## bare Cu(111) slab, (cyclopentadienyl)tris(dimethylamido)hafnium adsorbed on a full inhibitor layer of pivalic acid (bound by tBuCOOH → C5H9O2* + ½ H2; 3.4 per nm²), less one molecule per cell,, 1.48 nm² supercell
r2SCAN+rVV10 results
remark: not checked against measurements; the inhibitors move aside, over an unknown barrier
E_ads of the molecule (negative = bound): -1.33 eV

## monoclinic ZrO2 in P21/c, interstitial N, charge 0, spin 1/2, about C1 symmetry, nucleus: N with 1 O at 1.38 Å and 3 Zr at 2.20 to 2.74 Å, part of the defect and with the most spin
DFT-HSE06 results
remark: this charge is never the stable one
smallest-magnitude principal value of the ¹⁴N hyperfine tensor: -11.5 MHz
nitrogen-14 hyperfine interaction tensor eigenvalue with the middle absolute value: -14.8 MHz
largest-magnitude principal component of the nitrogen-14 hyperfine interaction: 98.2 MHz
core contribution to A_iso(¹⁴N): -37.4 MHz

## surface-hydroxylated (0001) α-Al2O3 (areal density of bridging OH = 15.3 nm⁻²), surface O atom (bonded to H, and to Sn of the adsorbate; 3.2 Å above the adsorbate-free surface's top heavy atom) beside reacted SnF4 (split into F3HOSn (with OH from the slab, on O) and F (on Al)), θ = 0.73 nm⁻²
r2SCAN ΔSCF on r2SCAN+rVV10 geometries results
remark: its lab check passed, but had no case like this; other products may be lower; less sure, as electrons probably drifted into a level that the hole pulls down
O 1s BE (vs. E_vac of the adsorbate-free surface, one-point calibration to experiment): 536.42 eV
O 1s CLS relative to the substrate component: 2.18 eV
O 1s core-level shift from the substrate line (final-state part only): 0.68 eV

## PSG with a 1:8 P:Si atomic ratio (modeled as Si32P4O74), reaction Si-O + HF → Si-F + H-O of one molecule with one Si-O bond, for cleavage of one 1.6 Å bond selected for a low transition-state energy, where the attacked Si has 4 O neighbors and the departing O has 2 Si neighbors, with an Si–O–Si angle of 147°
PBE0-D3(BJ) on r2SCAN+rVV10 geometries results
remark: the glass is a bond-switching model; the molecule splits at another bond first
calculated supercell band gap at Γ in the product state: 7.80 eV

## H-phase AlTi2C
PBEsol + Boltzmann transport results
remark: the same calculation in r2SCAN missed its lab check
λ_a at 295 K, electron mean free path from (ρλ)_a/ρ_ph,a: 15.2 nm
EMFP at 295 K, ∥ c (ρλ product / phonon-limited resistivity): 16.5 nm
electron mean free path along [100], weighted by contribution to the current, at 295 K: 15.9 nm
current-weighted electron mean free path along the c axis at 295 K: 17.0 nm

## bare TiN(100) surface, reaction Ru(tmm)(CO)3 → Ru(tmm)(CO)2* + CO* (Ru(tmm)(CO)3 = tricarbonyl(trimethylenemethane)ruthenium) at a full inhibitor layer of acetylacetone (enol) (bound by Hacac → C5H7O2* + ½ H2; 3.4 per nm²), surface cell area 1.78 nm², p = 10 Pa
transition-state theory on optB88-vdW//r2SCAN+rVV10 results
remark: not checked against measurements; from a constrained structure, not a true saddle; its electronic state is in doubt; with estimated vibrations
Arrhenius E_a of the reaction from the adsorbed state at 250 °C: 3.31 eV
lg(k/s⁻¹) for the reaction starting from the adsorbed state, 250 °C: -20.6

## amorphous-phase HfO2, θ(F) = 6.7 nm⁻², reaction Hf(CO)* + CO(g) → Hf(CO)2* at a top Hf atom (originally bonded to 5 F and 1 O), 1.19 nm² surface cell
RPBE//r2SCAN+rVV10 results
remark: not checked against measurements; a state may be metastable; one patch of a glass that a learned potential made; the surface is metastable, as it has a lower form
ΔE_uptake of the ligand: 0.36 eV

## reaction Ru(CH2CHCH2)* + O* → Ru(CH2CHCH)* + OH* on the Ru(0001) surface
harmonic transition-state theory on rev-vdW-DF2 results
remark: this method missed its lab check on barriers
log10 of the forward rate constant in s⁻¹ at 200 °C, per site at unit coverages: -3.0
log10 of the forward rate constant in s⁻¹ at 300 °C, per site at unit coverages: -0.3
log10 of the forward rate constant in s⁻¹ at 400 °C, per site at unit coverages: 1.5
log10(k_rev/s⁻¹) at 300 °C, per site at unit coverages: 3.7

## gaseous P(NCO)2, name: bis(isocyanato)phosphorus
ωB97M-V//ωB97X-D3(BJ) results
remark: not checked against measurements
ionization energy (adiabatic): 7.67 eV

## amorphous In-Ga-Zn-O (In:Ga:Zn = 2:1:2), In atom (with a share of the trapped electrons; neighbours O at 2.16, 2.17, 2.20 and 2.25 Å; H at 2.32 Å; nearest metal In at 2.88 Å; 2.04 Å from the defect) at an O vacancy holding one H (charge -1; as H on metal; the missing O was bonded to 2 In, 1 Ga and 1 Zn; nearest metals Zn at 1.9 Å, In at 2.0 Å, In at 2.5 Å, Ga at 2.6 Å and Zn at 3.2 Å)
DFT-r2SCAN results
remark: not checked against measurements; a learned potential made the glass; metals trap two of the electrons, and in HSE06 such forms are almost never as stable as charge +1; without the cell's charged background, about 0.2 eV higher per unit of positive charge; with the core hole its sign may differ
initial-state In 1s binding energy relative to the average for indium in the defect-free film: 0.50 eV
defect-induced initial-state shift in the In 1s binding energy of the same atom: 0.32 eV

## Ge-doped polar orthorhombic ZrO2 (Pca2₁) with Ge on 6.25% of cation sites, (111) thin film under -2% epitaxial strain, equal biaxial, one Zr30Ge2O64 SQS supercell, single-domain, Cartesian 1 along the longest lattice vector of the polar cell, 3 along +P with fluorite as the zero of polarization
DFT-r2SCAN results
remark: not checked against measurements
piezoelectric tensor element e33: -2.70 C/m2
piezoelectric tensor element e31: -1.90 C/m2
piezoelectric tensor element e32: -2.96 C/m2
piezoelectric tensor element e15: -0.32 C/m2
piezoelectric tensor element e24: 1.16 C/m2

## aqueous C4H5O6⁻, singlet, protonated at alcohol O ×2 and carboxyl O; ligand, in any protonation state: L-tartrate
ωB97M-V/SMD//B3LYP-D4 with 12 explicit outer waters results
average total IAO charge on the outer-sphere water molecules: -0.23 e

## Al at the Cu(111)/h-BN interface (coherent, 2 BN layers), one impurity atom per 0.66 nm², near-coincidence match of 1:1 surface cells, in-plane rotation 0°, misfit accommodated by straining BN 0.7% and 0.7%
rev-vdW-DF2 results
remark: the same calculation in r2SCAN missed its lab check; an idealized interface, with no sites tried inside the BN; includes a transfer of charge that parted faces wouldn't have
solute-induced change in the work of separation per solute atom in the Rice-Wang model, solute on the BN side after fracture (negative = embrittling): 3.71 eV

## cyclo[CH(SiI2)CHCHCHCH] adsorbed on Si-terminated tetragonal MoSi2(112)
optB88-vdW//rev-vdW-DF2 results
remark: the same calculation in rev-vdW-DF2 missed its lab check; the surface itself rearranges
formation energy w.r.t. HI(g) + SiH4(g) + CH4(g) + H2(g): 1.87 eV

## Hf0.5Zr0.5O2 in the tetragonal P42/nmc phase with 3.12% tellurium substitution on the cation sublattice, unstressed, disorder represented by a single Zr16Hf15TeO64 quasirandom cell
DFT-HSE06 results
remark: the same calculation in r2SCAN+rVV10 missed its lab check; the tetragonal cell is distorted, and is tetragonal only on average; functionals disagree widely
mean static dielectric constant at fixed strain: 30.7
smallest principal value of ε_r^S (static): 19.1
intermediate principal clamped static permittivity ε^S: 35.4
largest principal static dielectric constant at fixed strain: 37.6

## coincidence interface of Al3Sc(111) with Si-terminated 3C-SiC(111), coincidence-site match of 4:13 surface cells, θ = 13.9°, SiC strain 4.1%, 4.1%
DFT-r2SCAN results
remark: an idealized interface; the partner is strained, as a thick film wouldn't be
d_min(Al-C) across the interface: 3.12 Å
d_min(Al-Si) across the interface: 2.53 Å
d_min(Sc-C) across the interface: 3.06 Å
d_min(Sc-Si) across the interface: 2.69 Å